Crystal & Space group & Case & Method & Remark & Result \\
\hline
trigonal CGe$_{3}$Si$_{8}$ & P3m1, trigonal & - & r2SCAN & - & density 3.295 g/cm³; average nearest-neighbour interatomic distance 2.256 Å; lattice parameter a 3.778 Å; lattice constant c 18.54 Å; average C-site bond length (4 nearest neighbors) 2.164 Å \\
hexagonal Ca$_{3}$Al & P-6m2, hexagonal & - & HSE06 & - & stiffness matrix element C13 9.08 GPa; stiffness matrix element C33 56.43 GPa; stiffness matrix element C44 7.84 GPa; polycrystalline Poisson's ratio ν (Hill average) 0.322 \\
ReGaSi & P4/nmm & - & HISS & - & average volume per atom 13.4 A^3/atom \\
triclinic RbScGeBr$_{3}$Cl$_{3}$ & P1, triclinic & - & HSE06 & doubtful: it includes the strain energy of another functional's geometry & ΔH$_{mix}$ relative to RbScGeCl$_{6}$ (P312) and RbScGeBr$_{6}$ (P312) -0.774 meV per atom \\
tetragonal AgGa$_{3}$ & P4/mmm, tetragonal & - & PET-OMAD-S (machine-learned potential) & without LO-TO splitting & top zone-centre optical mode 146 cm^-1 \\
orthorhombic AuCOBr & Pmn2$_{1}$, orthorhombic & on the lattice of CuCOBr & rVV10 & - & theoretical smallest direct gap 2.434 eV \\
MgHg3S2Te2 & R3m & -2% biaxial strain in the (0001) plane & PBEsol+D3(BJ) & - & ΔE vs. the undeformed cell 5.952 meV per atom; mean in-plane stress σ$_{∥}$ (positive = tensile) -1.631 GPa \\
tetragonal Ba$_{2}$Sr$_{2}$P$_{2}$O & I4/mmm, tetragonal & - & evGW0@r2SCAN & - & theoretical bandgap energy 1.44 eV \\